Task: estimate the r²SCAN result for the Ag2SSe2Sn (010) surface in Cmc2_1, No. 36 (7.2 Å thin film).
Answer: valence band maximum below the vacuum level 5.63 eV

Task: estimate the PET-OMAD-S (machine-learned potential) result for CaInMg in P-62m, No. 189.
Answer: lowest optical phonon frequency at Γ (imaginary shown as negative) 79.66 1/cm

Q: What does PBEsol give for InK2NaP2 in C2/c, No. 15?
A: The theoretical largest energy gap near the Fermi level is 1.100 eV and the theoretical E_LUMO − E_HOMO is 1.100 eV.

Q: What does MS0 give for the CSc4Sn2 (001) surface in I4/mmm, No. 139 (14.8 Å thin film) (remark: doubtful: it includes the strain energy of another functional's geometry)?
A: The γ_surf is 0.70 J/m².